## D019 Ti3Sn in P6_3/mmc, (10-11) surface, 6.9 Å film
SevenNet-l3i5 (machine-learned potential) results
surface formation energy: 1.40 J/m2